{"formula": "unsupported (110) nanosheet comprising 8 cationic layers of m-HfO2 (P21/c)", "case": "under +3% biaxial strain, clean surfaces", "xc": "r2SCAN+rVV10", "remark": "not checked against measurements; the k-mesh can miss a band edge", "ionisation energy I (mean of top and bottom faces) [eV]": 6.20, "electron affinity averaged over both surfaces [eV]": 1.90, "calculated VBM–CBM gap (counting any surface states) [eV]": 4.30}
{"formula": "unsupported (111) nanosheet comprising 5 cationic layers of m-Hf0.5Zr0.5O2 (P21/c)", "case": "alternate-plane Hf/Zr ordering, N-for-O substitution at 1 × (2 for 3) per 49 Å² of each face", "xc": "r2SCAN+rVV10", "remark": "the same calculation in HSE06 missed its lab check; the k-mesh can miss a band edge", "bulk-based ionization potential (IP) of the surface with higher E_vac [eV]": 6.60, "ionisation energy from the bulk band edge (face with the lower vacuum level) [eV]": 6.51}
{"formula": "unsupported (010) nanosheet comprising 6 cationic layers of m-ZrO2 (P21/c)", "case": "without adsorbed species", "xc": "HSE06 on r2SCAN+rVV10 geometries", "remark": "not checked against measurements; the k-mesh can miss a band edge", "ionisation energy I (mean of top and bottom faces) [eV]": 8.92, "electron affinity averaged over both surfaces [eV]": 3.80, "calculated VBM–CBM gap (counting any surface states) [eV]": 5.13}
{"formula": "β-Ga2O3(-201) slab in vacuum (6 cation layers, bulk space group C2/m)", "case": "indexed using lattice parameters 12.2, 3.0 and 5.8 Å, 2×1 simulation cell, 2 HCl per 45 Å² added to each of the two surfaces", "xc": "one-shot HSE06 on r2SCAN+rVV10 orbitals and geometries", "remark": "this method missed its lab check; sensitive to the arrangement of H; the k-mesh can miss a band edge", "ionization energy from the bulk VBM averaged over both surfaces [eV]": 9.53}